First-principles data

compound & symmetry & functional & result \\
\hline
TlInPo2 & I4/mcm & r2SCAN+rVV10 & mean atomic volume 34.5 Å3/atom \\
monoclinic Ni$_7$Sn$_8$ & P2/m, monoclinic & DFT (r2SCAN) & avg. Bader charge (Ni) -0.38 e; avg. Bader charge (Sn) 0.33 e \\